Simulation summary

When a B–Mg defect pair (B_Al–Mg_Al) in wurtzite AlN in P6_3mc, #186 (charge +1, spin 1, about Cs symmetry, nucleus: Al with 4 N at 1.87 to 1.91 Å, 6.03 Å from the atom with the most spin) is calculated with DD-PBE0 on HSE06 geometries, the e²qQ/h of ²⁷Al is 5.71 MHz and the spin-up minus spin-down electron count in the atom's Voronoi cell is 0.000 electrons.
We ran r2SCAN on HSE06 geometries on a C–Zn defect pair (C_Al–Zn_Al) in α-Al2O3 in R-3c, #167 (charge +2, spin 1, about C1 symmetry, nucleus: Al with 6 O at 1.79 to 2.00 Å, 3.32 Å from the atom with the most spin) and found that its e²qQ/h of ²⁷Al is -3.86 MHz and its spin-up minus spin-down electron count in the atom's Voronoi cell is -0.008 electrons.